cubic Ni₇Ga in Fm-3m by r2SCAN meta-GGA => mass density 9.23 g/cm3, formation energy with respect to competing phases 17 meV atom⁻¹, cohesive energy 4.55 eV atom⁻¹, DOS at the Fermi level 1.05 per eV per atom
trigonal LuFe₂ScO₆ in P3 by r2SCAN meta-GGA => mass density 6.18 g/cm3, formation energy with respect to competing phases 13 meV atom⁻¹, cohesive energy 6.24 eV atom⁻¹
rhombohedral SrMnF₆ in R-3 by r2SCAN+U => mass density 3.67 g/cm3, formation energy with respect to competing phases 30 meV atom⁻¹ [expt.: SrMnF6 (BaGeF6 type, R-3m): density = 4.43 g/cm³ (powder, X-ray density)]
h-yttrium indium oxide by r2SCAN meta-GGA => mass density 5.97 g/cm3, formation energy with respect to competing phases 4 meV atom⁻¹, cohesive energy 5.87 eV atom⁻¹
orthorhombic Zn₃MoN₄ in Pmn2₁ by r2SCAN+rVV10 => mass density 6.03 g/cm3, formation energy with respect to competing phases -115 meV atom⁻¹, cohesive energy 4.17 eV atom⁻¹
monoclinic Y₄Ga₂O₉ in P2₁/c by r2SCAN+rVV10 => mass density 5.09 g/cm3, formation energy with respect to competing phases 39 meV atom⁻¹, cohesive energy 6.60 eV atom⁻¹
orthorhombic Ag₂SiTe₂Se in Cmc2₁ by r2SCAN meta-GGA => mass density 5.63 g/cm3, formation energy with respect to competing phases 62 meV atom⁻¹, cohesive energy 3.06 eV atom⁻¹
Ca2Ga7Ge in P-4m2 by r2SCAN meta-GGA => mass density 5.28 g/cm3, formation energy with respect to competing phases 47 meV atom⁻¹, cohesive energy 3.16 eV atom⁻¹, DOS at the Fermi level 0.21 per eV per atom
monoclinic thallium(III) selenide in C2/c by r2SCAN meta-GGA => mass density 7.43 g/cm3, formation energy with respect to competing phases 39 meV atom⁻¹, cohesive energy 2.61 eV atom⁻¹
tetragonal Ba₄Ti₃O₁₀ in I4/mmm by r2SCAN meta-GGA => mass density 6.03 g/cm3, formation energy with respect to competing phases 8 meV atom⁻¹, cohesive energy 6.31 eV atom⁻¹
Sc3SiTe2 in C2/m by r2SCAN+rVV10 => mass density 4.89 g/cm3, formation energy with respect to competing phases 2 meV atom⁻¹, cohesive energy 4.96 eV atom⁻¹, DOS at the Fermi level 0.42 per eV per atom
monoclinic manganese(IV) selenite in P2₁/c by r2SCAN+U => mass density 4.07 g/cm3, formation energy with respect to competing phases -57 meV atom⁻¹
BaLaPd2As2 in P-3m1 by r2SCAN meta-GGA => mass density 7.27 g/cm3, formation energy with respect to competing phases -25 meV atom⁻¹, cohesive energy 4.58 eV atom⁻¹, DOS at the Fermi level 0.26 per eV per atom
cubic WRh₂Zn in Fm-3m by DFT (PBEsol) => mass density 13.42 g/cm3, formation energy with respect to competing phases 256 meV atom⁻¹, DOS at the Fermi level 1.21 per eV per atom
trigonal ScAl₂Ge₂ in P-3m1 by r2SCAN meta-GGA => mass density 4.23 g/cm3, formation energy with respect to competing phases 13 meV atom⁻¹, cohesive energy 4.17 eV atom⁻¹, DOS at the Fermi level 0.36 per eV per atom
cubic terbium monotelluride in Fm-3m by DFT (PBEsol) => mass density 8.44 g/cm3, formation energy with respect to competing phases 37 meV atom⁻¹, DOS at the Fermi level 0.55 per eV per atom
tetragonal NaGa₄ in I4/mmm by r2SCAN meta-GGA => mass density 5.12 g/cm3, formation energy with respect to competing phases -33 meV atom⁻¹, cohesive energy 2.67 eV atom⁻¹, DOS at the Fermi level 0.18 per eV per atom
orthorhombic Hf₃RhO in Cmcm by r2SCAN meta-GGA => mass density 13.39 g/cm3, formation energy with respect to competing phases 24 meV atom⁻¹, cohesive energy 6.99 eV atom⁻¹, DOS at the Fermi level 0.41 per eV per atom
Ir3Te8 in R-3 by r2SCAN+rVV10 => mass density 9.85 g/cm3, formation energy with respect to competing phases 1 meV atom⁻¹, cohesive energy 4.19 eV atom⁻¹, DOS at the Fermi level 0.31 per eV per atom
Ge2Te3 in P-31m by r2SCAN meta-GGA => mass density 5.69 g/cm3, formation energy with respect to competing phases 25 meV atom⁻¹, cohesive energy 2.95 eV atom⁻¹, DOS at the Fermi level 0.42 per eV per atom
TaNb2B2 in P4/mbm by r2SCAN meta-GGA => mass density 10.18 g/cm3, formation energy with respect to competing phases -4 meV atom⁻¹, cohesive energy 7.37 eV atom⁻¹, DOS at the Fermi level 0.26 per eV per atom
NdCF in C2/m by rev-vdW-DF2 => mass density 6.28 g/cm3, formation energy with respect to competing phases 19 meV atom⁻¹, DOS at the Fermi level 0.27 per eV per atom
trigonal Ba₃CaIr₂O₉ in P-3m1 by r2SCAN meta-GGA => mass density 7.73 g/cm3, formation energy with respect to competing phases 3 meV atom⁻¹, cohesive energy 5.39 eV atom⁻¹, DOS at the Fermi level 0.16 per eV per atom
Sc2TeO6 in P321 by r2SCAN meta-GGA => mass density 4.88 g/cm3, formation energy with respect to competing phases -77 meV atom⁻¹, cohesive energy 5.74 eV atom⁻¹
orthorhombic AgTe₅ in Cmcm by r2SCAN+rVV10 => mass density 7.03 g/cm3, formation energy with respect to competing phases 22 meV atom⁻¹, cohesive energy 2.61 eV atom⁻¹, DOS at the Fermi level 0.53 per eV per atom
orthorhombic Pd₄GaSn in Pmn2₁ by OFR2 => mass density 10.96 g/cm3, DOS at the Fermi level 0.22 per eV per atom
monoclinic Zr₅NbC₆ in C2/m by r2SCAN meta-GGA => mass density 6.76 g/cm3, formation energy with respect to competing phases -7 meV atom⁻¹, cohesive energy 7.66 eV atom⁻¹, DOS at the Fermi level 0.18 per eV per atom
orthorhombic V₂Cu in Immm, spin-unpolarized by r2SCAN meta-GGA => mass density 7.11 g/cm3, cohesive energy 4.26 eV atom⁻¹, DOS at the Fermi level 0.824 per eV per atom
Sc6Se5 in C2/m by r2SCAN meta-GGA => mass density 4.72 g/cm3, formation energy with respect to competing phases 58 meV atom⁻¹, cohesive energy 4.95 eV atom⁻¹, DOS at the Fermi level 0.57 per eV per atom
orthorhombic Li₄Ba₃Bi₄ in Immm by r2SCAN+rVV10 => mass density 6.40 g/cm3, formation energy with respect to competing phases -8 meV atom⁻¹, cohesive energy 3.08 eV atom⁻¹, DOS at the Fermi level 0.14 per eV per atom
tetragonal HfNbSn in I4/mmm by r2SCAN+rVV10 => mass density 10.45 g/cm3, formation energy with respect to competing phases 3 meV atom⁻¹, cohesive energy 6.02 eV atom⁻¹, DOS at the Fermi level 0.41 per eV per atom
monoclinic CuGaO₃ in C2/m by r2SCAN+U => mass density 5.59 g/cm3, formation energy with respect to competing phases 235 meV atom⁻¹